{"formula": "Pca2₁ HfO2 with Zr on 50% of cation sites, the dopants filling neighbouring cation planes one after another along a", "case": "0 GPa, relaxed Hf16Zr16O64 supercell, single domain, 1-axis on the long axis, 3-axis on the polarization vector as defined from cubic fluorite", "xc": "r2SCAN", "remark": "not checked against measurements", "elastic constant C11 [GPa]": 374, "elastic constant C22 [GPa]": 402, "elastic constant C33 [GPa]": 395, "elastic constant C23 [GPa]": 130, "elastic constant C13 [GPa]": 108, "elastic constant C12 [GPa]": 143}
{"formula": "Hf0.5Zr0.5O2 in the polar orthorhombic Pca2_1 phase", "case": "(101) thin film under 0% epitaxial strain, equal biaxial, one Hf16Zr16O64 SQS supercell, single-domain, Cartesian 1 along the longest lattice vector of the polar cell, 3 along +P with fluorite as the zero of polarization", "xc": "LDA", "remark": "not checked against measurements", "elastic constant C11 [GPa]": 419, "elastic constant C22 [GPa]": 407, "elastic constant C33 [GPa]": 388, "elastic constant C23 [GPa]": 137, "elastic constant C13 [GPa]": 133, "elastic constant C12 [GPa]": 171}
{"formula": "w-Al0.75Sc0.25N:Y with Y at 12.5% of cation sites", "case": "cell and ions relaxed to zero stress, one Al30Sc12Y6N48 SQS cell, single ferroelectric domain", "xc": "r2SCAN+rVV10", "remark": "not checked against measurements", "elastic constant C11 [GPa]": 276, "elastic constant C12 [GPa]": 148, "elastic constant C13 [GPa]": 128, "elastic constant C33 [GPa]": 205, "elastic constant C44 [GPa]": 95}
{"formula": "AlN (wurtzite), Zn content 16.7% and Hf content 16.7% of cation sites", "case": "(0001) film, equibiaxial strain +1%, one SQS realization (Al32Zn8Hf8N48), single polarization domain", "xc": "r2SCAN", "remark": "not checked against measurements", "elastic constant C11 [GPa]": 309, "elastic constant C12 [GPa]": 131, "elastic constant C13 [GPa]": 119, "elastic constant C33 [GPa]": 242, "elastic constant C44 [GPa]": 100}
{"formula": "GaN (wurtzite), Be content 8.33% and Ge content 8.33% of cation sites", "case": "cell and ions relaxed to zero stress, one Ga40Be4Ge4N48 SQS cell, single ferroelectric domain", "xc": "HSE06", "remark": "not checked against measurements", "elastic constant C11 [GPa]": 370, "elastic constant C12 [GPa]": 130, "elastic constant C13 [GPa]": 94, "elastic constant C33 [GPa]": 395, "elastic constant C44 [GPa]": 102}
{"formula": "GaN (wurtzite), Zn content 4.17% and Si content 4.17% of cation sites", "case": "cell and ions relaxed to zero stress, one Ga44Zn2Si2N48 SQS cell, single ferroelectric domain", "xc": "r2SCAN+rVV10", "remark": "not checked against measurements", "elastic constant C11 [GPa]": 363, "elastic constant C12 [GPa]": 137, "elastic constant C13 [GPa]": 99, "elastic constant C33 [GPa]": 404, "elastic constant C44 [GPa]": 97}
{"formula": "polar orthorhombic ZrO2 (space group 29) with cation-site La at 6.25% and compensating O vacancies on 1.56% of the O sublattice", "case": "(001) thin film under +1% epitaxial strain, equal biaxial, one Zr30La2O63 SQS supercell, single-domain, Cartesian 1 along the longest lattice vector of the polar cell, 3 along +P with fluorite as the zero of polarization", "xc": "r2SCAN", "remark": "not checked against measurements", "elastic constant C11 [GPa]": 259, "elastic constant C22 [GPa]": 339, "elastic constant C33 [GPa]": 340, "elastic constant C23 [GPa]": 110, "elastic constant C13 [GPa]": 78, "elastic constant C12 [GPa]": 90}
{"formula": "polar orthorhombic (Pca21) ZrO2 with La on 6.25% of the cation sites, Ti on 3.12% of the cation sites and compensating vacancies on 1.56% of the O sites", "case": "stress-free, one quasi-random Zr29La2TiO63 cell, single domain, axis 1 the long one and 3 along the polarization as counted from fluorite", "xc": "LDA", "remark": "not checked against measurements", "elastic constant C11 [GPa]": 356, "elastic constant C22 [GPa]": 366, "elastic constant C33 [GPa]": 350, "elastic constant C23 [GPa]": 126, "elastic constant C13 [GPa]": 122, "elastic constant C12 [GPa]": 149}